Computed values

formula; symmetry; case; experimental value; functional; remark; result
monoclinic Al4SiO8; C2/m; neutral native oxygen interstitial, supercell of 26 atoms; -; GGA-PBE; -; largest host-atom relaxation distance 0.794 angstrom
RhCo; R-3m; -; -; vdW-DF-C09; -; magnetic moment per atom 1.08 μ_B/atom
BiS2; C2/m; (001) surface, 13.2 Å film; -; GLLB-SC; -; calculated direct band gap 2.460 eV
tetragonal SiO2 (100); I41/amd; 7.1-Å-thick slab; SiO2 (amorphous): ionisation energy 9.4 eV; PBE0@PBE; -; ionization potential (IP) 9.00 eV
scheelite-type BaMoO4; -; -; formation enthalpy -1548 kJ/mol; r²SCAN; doubtful: it includes the strain energy of another functional's geometry; E_f -2.78 eV atom⁻¹
trigonal Cu6Br5Cl; P31m; -; -; GFN1-xTB (tight binding); -; calculated band-gap energy 2.13 eV
tetragonal ScAg2; I4/mmm; -; -; GGA-PBE; -; V/N 19.0 Å³/atom
cubic MgGeFe4O8; F-43m; neutral iron vacancy, supercell of 28 atoms; -; GGA-PBEsol; -; "DOS near EF (about ±0.4 eV) 0.488 states/eV per atom; spin polarization near EF -58.53 %; total spin moment ms of the cell 28.01 μB; largest single-site spin moment (m_max) 3.609 μB"